A Teᵢ center in BeTe₄Zn₃ (space group I4̄2m) was studied in HSE06 hybrid DFT, where its transition level above valence band (+1/0) equals 0.34 eV, its transition level below conduction band (+1/0) equals 2.45 eV, its transition level above valence band (0/-2) equals 2.39 eV and its transition level below conduction band (0/-2) equals 0.40 eV.

A Hᵢ center in DyKS₂ (space group R3̄m) was studied in r²SCAN+rVV10 with HSE06 band edges (remark: 4f levels left out), where its transition level above valence band (+1/-1) equals 2.07 eV and its transition level below conduction band (+1/-1) equals 1.15 eV.

Within r²SCAN with HSE06 band edges, Mo on V's site in zircon-type ScVO4 (space group I41/amd) (remark: further charges may be stable) is found to have a transition level above valence band (+1/0) of 3.65 eV and a transition level below conduction band (+1/0) of 0.51 eV.

A F_{S} center in wurtzite-stannite Cu₂MgS₄Si (Wyck. 2a, frac. coords. 0 0.36 0.89) was studied in HSE06 hybrid DFT, where its transition level above valence band (+1/-1) equals 1.73 eV and its transition level below conduction band (+1/-1) equals 1.34 eV.